Simulation summary

hydroxylated m-ZrO2(-111) slab with 4.5 bridge-bonded OH per nm² of surface, surface Zr atom (bonded to 6 O; 1.8 Å below the adsorbate-free surface's top heavy atom) beside intact adsorbed Ta(NMe2)5, θ = 0.75 nm⁻² by r2SCAN ΔSCF on r2SCAN+rVV10 geometries (remark: its lab check passed, but had no case like this; at best metastable, as a reacted form is lower; a bond of the surface opens; less sure, as electrons probably drifted into a level that the hole pulls down; less sure for a transition metal in a compound) → Zr 3d5/2 BE shift from the substrate signal -0.06 eV, core-hole screening contribution to the Zr 3d5/2 BE shift relative to the substrate signal -0.10 eV